DFT results

BaPdAs [P-6m2], r2SCAN structure; DFT (PBEsol) (remark: without dispersion, so weakly bound layers or chains may lie too far apart); ρ₀λ product along a (constant mean free path approximation) 12.6 ×10⁻¹⁶ Ω m²; ρλ along the c axis at constant λ 86.7 ×10⁻¹⁶ Ω m²; ρλ (constant λ, from direction-averaged σ) 17.6 ×10⁻¹⁶ Ω m²
orthorhombic ZrRhP [Pnma], r2SCAN structure, axes b < a < c; DFT (r2SCAN) (remark: its Fermi surface is small, so slight doping could change this greatly); ρ₀λ product along a (constant mean free path approximation) 175 ×10⁻¹⁶ Ω m²; ρλ along the b axis at constant λ 162 ×10⁻¹⁶ Ω m²; ρλ along the c axis at constant λ 151 ×10⁻¹⁶ Ω m²; ρλ (constant λ, from direction-averaged σ) 162 ×10⁻¹⁶ Ω m²
hexagonal Ti₂P [P6̄2m], r2SCAN structure; DFT (PBEsol); ρ₀λ product along a (constant mean free path approximation) 20.5 ×10⁻¹⁶ Ω m²; ρλ along the c axis at constant λ 21.3 ×10⁻¹⁶ Ω m²; ρλ (constant λ, from direction-averaged σ) 20.8 ×10⁻¹⁶ Ω m²
cubic Li₂CdPb [Fm3̄m], r2SCAN structure; hybrid DFT (HSE06); ρ₀λ figure of merit in the constant-mean-free-path approximation 11.8 ×10⁻¹⁶ Ω m²
tetragonal Cu₂Sb [P4/nmm], r2SCAN structure; DFT (r2SCAN); ρ₀λ product along a (constant mean free path approximation) 10.7 ×10⁻¹⁶ Ω m²; ρλ along the c axis at constant λ 14.3 ×10⁻¹⁶ Ω m²; ρλ (constant λ, from direction-averaged σ) 11.7 ×10⁻¹⁶ Ω m²
cubic Laves phase HfMo₂; DFT (r2SCAN) (remark: not checked against measurements); ρ₀λ figure of merit in the constant-mean-free-path approximation 12.1 ×10⁻¹⁶ Ω m²
rhombohedral Nb₂Be₁₇ [R3̄m], r2SCAN structure; hybrid DFT (HSE06); ρ₀λ product along a (constant mean free path approximation) 15.8 ×10⁻¹⁶ Ω m²; ρλ along the c axis at constant λ 14.1 ×10⁻¹⁶ Ω m²; ρλ (constant λ, from direction-averaged σ) 15.2 ×10⁻¹⁶ Ω m²
tetragonal Ta₂Se₈I [I422], r2SCAN structure; DFT (r2SCAN) (remark: without dispersion, so weakly bound layers or chains may lie too far apart); ρ₀λ product along a (constant mean free path approximation) 3180 ×10⁻¹⁶ Ω m²; ρλ along the c axis at constant λ 41.0 ×10⁻¹⁶ Ω m²; ρλ (constant λ, from direction-averaged σ) 120 ×10⁻¹⁶ Ω m²
LaOs4Sb12 [Im-3], r2SCAN structure; hybrid DFT (HSE06); ρ₀λ figure of merit in the constant-mean-free-path approximation 36.9 ×10⁻¹⁶ Ω m²
cubic Pt₇Cu [Fm3̄m]; LAK (remark: not checked against measurements); ρ₀λ figure of merit in the constant-mean-free-path approximation 5.12 ×10⁻¹⁶ Ω m²
tetragonal BaPdSn₃ [I4mm], r2SCAN structure; hybrid DFT (HSE06); ρ₀λ product along a (constant mean free path approximation) 17.5 ×10⁻¹⁶ Ω m²; ρλ along the c axis at constant λ 26.2 ×10⁻¹⁶ Ω m²; ρλ (constant λ, from direction-averaged σ) 19.7 ×10⁻¹⁶ Ω m²
rhombohedral Ba₂Mg₁₇ [R3̄m], r2SCAN structure; hybrid DFT (HSE06); ρ₀λ product along a (constant mean free path approximation) 23.3 ×10⁻¹⁶ Ω m²; ρλ along the c axis at constant λ 18.9 ×10⁻¹⁶ Ω m²; ρλ (constant λ, from direction-averaged σ) 21.6 ×10⁻¹⁶ Ω m²
LiAg2Ge [Fm-3m], r2SCAN structure; r2SCAN + spin-orbit coupling; ρ₀λ figure of merit in the constant-mean-free-path approximation 11.8 ×10⁻¹⁶ Ω m²
cubic PdIn [Pm3̄m]; LAK (remark: not checked against measurements); ρ₀λ figure of merit in the constant-mean-free-path approximation 9.12 ×10⁻¹⁶ Ω m²
orthorhombic Ca₂Rh₅B₄ [Fmmm], r2SCAN structure, axes a < b < c; LAK; ρ₀λ product along a (constant mean free path approximation) 18.3 ×10⁻¹⁶ Ω m²; ρλ along the b axis at constant λ 20.0 ×10⁻¹⁶ Ω m²; ρλ along the c axis at constant λ 16.0 ×10⁻¹⁶ Ω m²; ρλ (constant λ, from direction-averaged σ) 18.0 ×10⁻¹⁶ Ω m²
antifluorite Ir₂P; RPBE (remark: not checked against measurements; the phonons aren't converged; the lattice has imaginary phonons at 295 K in one or more functionals); ρ₀λ figure of merit in the constant-mean-free-path approximation 9.40 ×10⁻¹⁶ Ω m²
orthorhombic AuTe₂Cl [Cmcm], r2SCAN structure, axes a < c < b; DFT (r2SCAN) (remark: without dispersion, so weakly bound layers or chains may lie too far apart; its Fermi surface is small, so slight doping could change this greatly); ρ₀λ product along a (constant mean free path approximation) 126 ×10⁻¹⁶ Ω m²; ρλ along the b axis at constant λ 4190 ×10⁻¹⁶ Ω m²; ρλ along the c axis at constant λ 168 ×10⁻¹⁶ Ω m²; ρλ (constant λ, from direction-averaged σ) 213 ×10⁻¹⁶ Ω m²
tetragonal YRh₂Si₂ [I4/mmm]; DFT (r2SCAN) (remark: not checked against measurements); ρ₀λ product along a (constant mean free path approximation) 19.4 ×10⁻¹⁶ Ω m²; ρλ along the c axis at constant λ 11.3 ×10⁻¹⁶ Ω m²; (ρ₀λ)_avg, average over transport directions, constant mean free path 15.6 ×10⁻¹⁶ Ω m²
tetragonal MgPt₅As [P4/mmm], r2SCAN structure; DFT (PBEsol); ρ₀λ product along a (constant mean free path approximation) 15.9 ×10⁻¹⁶ Ω m²; ρλ along the c axis at constant λ 16.2 ×10⁻¹⁶ Ω m²; ρλ (constant λ, from direction-averaged σ) 16.0 ×10⁻¹⁶ Ω m²
MoGe2 [Pnma], r2SCAN structure, axes b < a < c; hybrid DFT (HSE06) (remark: its Fermi surface is small, so slight doping could change this greatly); ρ₀λ product along a (constant mean free path approximation) 158 ×10⁻¹⁶ Ω m²; ρλ along the b axis at constant λ 188 ×10⁻¹⁶ Ω m²; ρλ along the c axis at constant λ 191 ×10⁻¹⁶ Ω m²; ρλ (constant λ, from direction-averaged σ) 178 ×10⁻¹⁶ Ω m²
Sr2Nb5O9 [P4/mmm], r2SCAN structure; r2SCAN + spin-orbit coupling; ρ₀λ product along a (constant mean free path approximation) 21.4 ×10⁻¹⁶ Ω m²; ρλ along the c axis at constant λ 143 ×10⁻¹⁶ Ω m²; ρλ (constant λ, from direction-averaged σ) 29.9 ×10⁻¹⁶ Ω m²
rhombohedral LiSnS₂ [R3̄m], r2SCAN structure; DFT (r2SCAN) (remark: the lattice has imaginary phonons at 295 K in one or more functionals); ρ₀λ product along a (constant mean free path approximation) 19.1 ×10⁻¹⁶ Ω m²; ρλ along the c axis at constant λ 23.7 ×10⁻¹⁶ Ω m²; ρλ (constant λ, from direction-averaged σ) 20.4 ×10⁻¹⁶ Ω m²
YNiB4 [I4/mmm], r2SCAN structure; r2SCAN + spin-orbit coupling; ρ₀λ product along a (constant mean free path approximation) 23.4 ×10⁻¹⁶ Ω m²; ρλ along the c axis at constant λ 21.5 ×10⁻¹⁶ Ω m²; ρλ (constant λ, from direction-averaged σ) 22.7 ×10⁻¹⁶ Ω m²
orthorhombic Nb₂B₃ [Cmcm]; DFT (PBEsol) (remark: not checked against measurements); ρ₀λ product along a (constant mean free path approximation) 10.9 ×10⁻¹⁶ Ω m²; ρλ along the b axis at constant λ 13.9 ×10⁻¹⁶ Ω m²; ρλ along the c axis at constant λ 8.39 ×10⁻¹⁶ Ω m²; (ρ₀λ)_avg, average over transport directions, constant mean free path 10.6 ×10⁻¹⁶ Ω m²